DFT results

HSE run on indium orthoniobate (InNbO4) in #13 finished: κL along a at 300 K (HSE06, BTE) = 9.51 W/(m·K), κph,b (300 K, HSE06 BTE) = 6.38 W/(m·K), c-axis lattice thermal conductivity at 300 K from the Boltzmann transport equation with HSE06 = 11.64 W/(m·K), Λ50 at 300 K (phonon BTE, HSE06) = 35.4 nm, isotropic average of κl at 300 K in the absence of isotopic disorder (HSE06 Boltzmann transport calculation) = 9.19 W/(m·K), 4ph share of the total scattering rate of heat-carrying phonons at 300 K (HSE06 phonon BTE) = 4.3 %
HSE run on Ca2BiF in #14 finished: κL along a at 300 K (HSE06, BTE) = 1.16 W/(m·K), κph,b (300 K, HSE06 BTE) = 1.23 W/(m·K), c-axis lattice thermal conductivity at 300 K from the Boltzmann transport equation with HSE06 = 1.03 W/(m·K), Λ50 at 300 K (phonon BTE, HSE06) = 22.2 nm, isotropic average of κl at 300 K in the absence of isotopic disorder (HSE06 Boltzmann transport calculation) = 1.14 W/(m·K), 4ph share of the total scattering rate of heat-carrying phonons at 300 K (HSE06 phonon BTE) = 17.8 %